r2SCAN+U+rVV10 predicts that BaNiCl5 in Immm has a hole DOS effective mass of 3.5 m₀, an effective density of states for holes at room temperature of 1.7e+20 cm^-3 and a separation of the two highest valence bands in the VBM spin channel of 0.04 eV.
r2SCAN+rVV10 predicts that RbOsCl2F6 in Pmmn has a hole DOS effective mass of 17 m₀, an effective density of states for holes at room temperature of 1.7e+21 cm^-3 and a separation of the two highest valence bands in the VBM spin channel of 0.00 eV.
r2SCAN+rVV10 gives YGaI4 in C2/m a hole DOS effective mass of 0.60 m₀, an effective density of states for holes at room temperature of 1.2e+19 cm^-3 and a splitting of the top two valence bands of 1.28 eV.
r2SCAN+rVV10 gives KAuH2Cl8 in P-1 a hole DOS effective mass of 4.5 m₀, an effective density of states for holes at room temperature of 2.4e+20 cm^-3 and a splitting of the top two valence bands of 0.22 eV.
r2SCAN+U+rVV10 gives MnICl in P21/m a hole DOS effective mass of 1.6 m₀, an effective density of states for holes at room temperature of 5.3e+19 cm^-3 and a separation of the two highest valence bands in the VBM spin channel of 0.06 eV.
r2SCAN+rVV10 predicts that C8H12Ag2FeN4O2S2 in P21/c has a hole DOS effective mass of 12 m₀, an effective density of states for holes at room temperature of 9.9e+20 cm^-3 and a splitting of the top two valence bands of 0.00 eV.
r2SCAN+U+rVV10 gives FeOBr in Pmmn a hole DOS effective mass of 2.5 m₀, an effective density of states for holes at room temperature of 9.9e+19 cm^-3 and a separation of the two highest valence bands in the VBM spin channel of 0.06 eV.
r2SCAN+rVV10 predicts that C4H10CdCl4F6N2 in C2/c has a hole DOS effective mass of 11 m₀, an effective density of states for holes at room temperature of 9.7e+20 cm^-3 and a splitting of the top two valence bands of 0.00 eV.
r2SCAN+rVV10 predicts that CdC2H3PO3·H2O in Pmn21 has a hole DOS effective mass of 3.3 m₀, an effective density of states for holes at room temperature of 1.5e+20 cm^-3 and a splitting of the top two valence bands of 0.10 eV.
r2SCAN+rVV10 gives MnB12H12 in C2/m a hole DOS effective mass of 7.5 m₀, an effective density of states for holes at room temperature of 5.2e+20 cm^-3 and a separation of the two highest valence bands in the VBM spin channel of 0.00 eV.
r2SCAN+rVV10 gives Na3VO2(HIO6)·5H2O in P-1 a hole DOS effective mass of 16 m₀, an effective density of states for holes at room temperature of 1.7e+21 cm^-3 and a splitting of the top two valence bands of 0.00 eV.
r2SCAN+U+rVV10 gives NiMnCl4 in P2/m a hole DOS effective mass of 4.8 m₀, an effective density of states for holes at room temperature of 2.6e+20 cm^-3 and a separation of the two highest valence bands in the VBM spin channel of 0.00 eV.
r2SCAN+rVV10 predicts that GaSbI in C2/m has a hole DOS effective mass of 0.36 m₀, an effective density of states for holes at room temperature of 5.5e+18 cm^-3 and a splitting of the top two valence bands of 1.25 eV.
r2SCAN+rVV10 gives C9H10NO12Pr in P-1 a hole DOS effective mass of 13 m₀, an effective density of states for holes at room temperature of 1.1e+21 cm^-3 and a splitting of the top two valence bands of 0.00 eV.
r2SCAN+U+rVV10 predicts that ordered TiI0.5Br0.5Cl in Pmn21 has a hole DOS effective mass of 11 m₀, an effective density of states for holes at room temperature of 8.8e+20 cm^-3 and a separation of the two highest valence bands in the VBM spin channel of 0.00 eV.
r2SCAN+rVV10 predicts that USnS4 in C2/m has a hole DOS effective mass of 2.4 m₀, an effective density of states for holes at room temperature of 9.2e+19 cm^-3 and a splitting of the top two valence bands of 0.97 eV.